[DFT-r2SCAN] BaF2 [Fm-3m, no. 225], C1 fluorite lattice, fully relaxed shear along [110] on the (001) plane (remark: past the first instability in r2SCAN): strain normal to the shear plane at 24.5% shear strain = 1.8 %, strain normal to the shear plane at 28% shear strain = 2.8 %, strain normal to the shear plane at 31.5% shear strain = 4.1 %
[DFT-r2SCAN] MgF2 [P42/mnm, no. 136], rutile type, shear system (010)[001], other stress components held at zero: strain normal to the shear plane at 1.4% shear strain = 0.0 %, strain normal to the shear plane at 3.5% shear strain = 0.1 %, strain normal to the shear plane at 7% shear strain = 0.3 %, strain normal to the shear plane at 10.5% shear strain = 0.6 %, strain normal to the shear plane at 14% shear strain = 1.0 %, strain normal to the shear plane at 17.5% shear strain = 1.4 %
[DFT-r2SCAN] NbAl3 [I4/mmm, no. 139], D022 structure, shear on the (110) plane in the [1-10] direction, remaining stresses relaxed to zero: strain normal to the shear plane at 1.4% shear strain = 0.0 %, strain normal to the shear plane at 3.5% shear strain = 0.0 %, strain normal to the shear plane at 7% shear strain = 0.0 %, strain normal to the shear plane at 10.5% shear strain = -0.1 %, strain normal to the shear plane at 14% shear strain = -0.1 %, strain normal to the shear plane at 17.5% shear strain = -0.3 %
[DFT-r2SCAN] InAs [F-43m, no. 216], under (001)[100] shear, all other stress components relaxed: strain normal to the shear plane at 21% shear strain = 4.0 %, strain normal to the shear plane at 24.5% shear strain = 5.2 %, strain normal to the shear plane at 28% shear strain = 6.3 %, strain normal to the shear plane at 29.8% shear strain = 6.9 %, strain normal to the shear plane at 30.6% shear strain = 7.9 %
[DFT-r2SCAN] TiAl3 [I4/mmm, no. 139], D022 structure, shear on the (001) plane in the [010] direction, remaining stresses relaxed to zero: strain normal to the shear plane at 21% shear strain = 3.4 %, strain normal to the shear plane at 22.8% shear strain = 3.7 %, strain normal to the shear plane at 23.6% shear strain = 3.9 %, strain normal to the shear plane at 24.1% shear strain = 3.9 %
[DFT-r2SCAN] TaSi2 [P6222], C40 structure, in shear on (0001) along [-12-10], other stresses relaxed: strain normal to the shear plane at 24.5% shear strain = 1.9 %